DFT results

LDA run on distrontium silicate [P21/m] finished: calculated Eg (direct) = 4.349 eV
AM05 run on ordered In0.8Ga0.2P0.8As0.2 (010) surface [Imm2], 8.2 Å thick film finished: calculated Eg (direct) = 1.248 eV
rVV10 run on SnZnTe2 [P63mc] finished: calculated Eg (direct) = 0.547 eV
HSE06 run on SrH2PbO2Br2 (010) surface [Cm], 8.1 Å thick film finished: calculated Eg (direct) = 4.374 eV